Ni8N (space group #225) by HSE06 -> net magnetic moment μ 0.58 μ_B/atom
RuSi (space group Pmmn) by r²SCAN -> volumetric mass density 8.133 g/cm3, ⟨dNN⟩ 2.399 Å, cell parameter a 3.083 Å, unit-cell parameter b 3.092 Å, unit-cell parameter c 5.533 Å, average Ru-site bond length (10 nearest neighbors) 2.719 Å; vs measured: RuSi (cubic): density = 8.246 g/cm³